DFT results

Calculations on DyZrSn in P4/nmm with r2SCAN yield a bulk modulus of 79 GPa.
Calculations on Sc₄O in Cmce with r²SCAN+rVV10 yield a bulk modulus of 82 GPa.
Calculations on LaCo₂Ge₂ in I4/mmm with r2SCAN yield a bulk modulus of 105 GPa.
Calculations on CuCdAuSiTe₄ in I4̄ with r²SCAN+rVV10 yield a bulk modulus of 56 GPa.
Calculations on K₂Pb₂O₃ in I2₁3 with r2SCAN yield a bulk modulus of 24 GPa.
Calculations on Sr₂Bi₂S₅ in P3̄m1 with r²SCAN+rVV10 yield a bulk modulus of 40 GPa.
With r²SCAN+rVV10, we obtain for Ba₄In₂Te₂S₅ in P4/mbm a bulk modulus of 39 GPa.
With r²SCAN+rVV10, we obtain for RbNbCl₆ in C2/c a bulk modulus of 16 GPa.
With r²SCAN+rVV10, we obtain for CuInSiS4 in I-4 a bulk modulus of 49 GPa.